First-principles data

Calculations on GeSeTe (C2/m) with vdW-DF3-opt2 yield a density of states within about 0.2 eV of the Fermi level of 0.435 states/eV per atom.

Calculations on the (0001) Hg3Eu surface (P63/mmc, hexagonal) (10.1 Å slab) with HSE06 (remark: not the ground state) yield a density of states within about 0.2 eV of the Fermi level of 0.540 states/eV per atom, a spin polarisation near the Fermi level of 13.29 % and a largest spin moment on one atom of 7.019 μB.

Calculations on a slab cut parallel to the (100) plane of Ni3Ge (thickness ~9 Å, Pd replacing the outermost Ni atoms) with r²SCAN yield a density of states within about 0.2 eV of the Fermi level of 0.568 states/eV per atom.

With BLYP, we obtain for the (100) Zn3Ca2 surface (Immm, orthorhombic) (4.4 Å slab) (remark: doubtful) a density of states within about 0.2 eV of the Fermi level of 0.805 states/eV per atom.

Calculations on a slab cut parallel to the (11-20) plane of ZnNiIrSr (thickness ~8 Å, Ru replacing the outermost Ir atoms) with vdW-DF2 yield a density of states within about 0.2 eV of the Fermi level of 0.892 states/eV per atom, a spin polarisation near the Fermi level of -19.27 % and a largest spin moment on one atom of 0.399 μB.

Calculations on the (100) GaPt3Fe surface (C2/c, monoclinic) (4.4 Å slab) with r²SCAN+rVV10 yield a density of states within about 0.2 eV of the Fermi level of 0.491 states/eV per atom, a spin polarisation near the Fermi level of -23.88 % and a largest spin moment on one atom of 3.549 μB.

Calculations on NiRuY2 (Fm-3m, cubic) with HSEsol yield a density of states within about 0.2 eV of the Fermi level of 0.442 states/eV per atom and a mean Fermi velocity of 5.109 10⁵ m/s.

Calculations on the (110) GaAgSr2 surface (P4/mmm, tetragonal) (10.8 Å slab) with r²SCAN (remark: doubtful) yield a density of states within about 0.2 eV of the Fermi level of 0.658 states/eV per atom.

Calculations on the (110) GaCuY2 surface (P4/mmm, tetragonal) (12.1 Å slab) with mBEEF yield a density of states within about 0.2 eV of the Fermi level of 0.728 states/eV per atom.

With optPBE-vdW, we obtain for a (001) film of Pd8Al (about 8 Å thick, with In for the outermost Al) a density of states within about 0.2 eV of the Fermi level of 1.186 states/eV per atom.

Calculations on the (110) surface of Co2Pd2Ni3 (Imm2) (10.4 Å film) with PBEsol yield a density of states within about 0.2 eV of the Fermi level of 1.218 states/eV per atom, a spin polarisation near the Fermi level of -77.78 % and a largest spin moment on one atom of 1.981 μB.

With PBEsol, we obtain for the (010) Al6Ga2Co surface (Immm, orthorhombic) (11.9 Å slab) a density of states within about 0.2 eV of the Fermi level of 0.423 states/eV per atom.

With PBEsol, we obtain for a (110) film of Ti2WRh (about 9 Å thick, with Cr for the outermost Ti) a density of states within about 0.2 eV of the Fermi level of 0.993 states/eV per atom, a spin polarisation near the Fermi level of 5.73 % and a largest spin moment on one atom of 1.420 μB.

With r²SCAN, we obtain for the (11-20) surface of Sc4IrCu2In (R-3m) (7.0 Å film) a density of states within about 0.2 eV of the Fermi level of 0.815 states/eV per atom.

Calculations on the (100) HfAsP surface (P4/nmm, tetragonal) (14.3 Å slab) with PBEsol yield a density of states within about 0.2 eV of the Fermi level of 0.344 states/eV per atom.

Calculations on the (111) surface of Pd2Si (Fm-3m) (13.1 Å film) with PBEsol yield a density of states within about 0.2 eV of the Fermi level of 0.431 states/eV per atom.

Calculations on the (110) Al2Cu2Co surface (I4mm, tetragonal) (6.3 Å slab) with HISS yield a density of states within about 0.2 eV of the Fermi level of 0.234 states/eV per atom and a largest spin moment on one atom of 1.878 μB.

Calculations on Rh3Ti (P63/mmc, hexagonal) with HSE06 yield a density of states within about 0.2 eV of the Fermi level of 0.570 states/eV per atom.

With PBEsol, we obtain for Sc3As2Se (Immm, orthorhombic) a density of states within about 0.2 eV of the Fermi level of 0.306 states/eV per atom, a shear modulus (Hill average) of 60.76 GPa, a Young's modulus (Hill average) of 149.4 GPa, a Poisson's ratio (Hill average) of 0.230, a longitudinal speed of sound in a polycrystal of 5.829 km/s and a transverse speed of sound in a polycrystal of 3.453 km/s.

With TM, we obtain for a slab cut parallel to the (110) plane of AlMg2Ca3 (roughly 11 angstroms thick) a density of states within about 0.2 eV of the Fermi level of 0.832 states/eV per atom.

With PBEsol, we obtain for the (0001) MoV4 surface (R-3m, rhombohedral) (13.0 Å slab) a density of states within about 0.2 eV of the Fermi level of 1.529 states/eV per atom.

With r²SCAN, we obtain for the (101) Ga5FeRu4 surface (P4/mmm, tetragonal) (11.7 Å slab) a density of states within about 0.2 eV of the Fermi level of 0.652 states/eV per atom, a spin polarisation near the Fermi level of -28.72 % and a largest spin moment on one atom of 2.575 μB.

Calculations on the (100) RhNb2 surface (I4/mcm, tetragonal) (9.3 Å slab) with HSE06 yield a density of states within about 0.2 eV of the Fermi level of 0.861 states/eV per atom.

Calculations on ScCaSe2 (R-3m, rhombohedral) with r²SCAN yield a density of states within about 0.2 eV of the Fermi level of 0.487 states/eV per atom and a mean Fermi velocity of 4.637 10⁵ m/s.

Calculations on PdMg3 (P63/mmc, hexagonal) with r²SCAN+SOC yield a density of states within about 0.2 eV of the Fermi level of 0.432 states/eV per atom.

Calculations on the (010) surface of Ti5CrN6 (C2/m) (13.3 Å film) with PBEsol (remark: not the ground state) yield a density of states within about 0.2 eV of the Fermi level of 0.519 states/eV per atom, a spin polarisation near the Fermi level of 16.94 % and a largest spin moment on one atom of 1.819 μB.

Calculations on the (100) Pd2CoFe surface (I4/mmm, tetragonal) (5.6 Å slab) with LDA yield a density of states within about 0.2 eV of the Fermi level of 1.310 states/eV per atom, a spin polarisation near the Fermi level of -77.53 % and a largest spin moment on one atom of 3.186 μB.

Calculations on C40 niobium disilicide (P6422, hexagonal) with PBEsol yield a density of states within about 0.2 eV of the Fermi level of 0.391 states/eV per atom.

Calculations on ZnPtSr (P4/nmm, tetragonal) with vdW-DF-cx yield a density of states within about 0.2 eV of the Fermi level of 0.334 states/eV per atom.

Calculations on MnP-type nickel monogermanide with BEEF-vdW yield a density of states within about 0.2 eV of the Fermi level of 0.297 states/eV per atom.

Calculations on KMnTe2 (I-4m2) with LDA yield a density of states within about 0.2 eV of the Fermi level of 0.417 states/eV per atom, a mean Fermi velocity of 3.959 10⁵ m/s, a spin polarisation near the Fermi level of 91.62 % and a largest spin moment on one atom of 3.628 μB.

With PBEsol, we obtain for Ir2InGa (P4/mmm) a density of states within about 0.2 eV of the Fermi level of 0.319 states/eV per atom, a mean Fermi velocity of 7.541 10⁵ m/s, a shear modulus (Hill average) of 79.42 GPa, a Young's modulus (Hill average) of 212.5 GPa, an elastic constant C11 of 361.2 GPa and an elastic constant C12 of 118.5 GPa.